First-principles data

According to PBEsol, a neutral Si vacancy in Nb4ZnSi (P4/mcc) (24-atom cell) has a DOS within ~0.4 eV of E$_F$ of 0.804 states/eV per atom.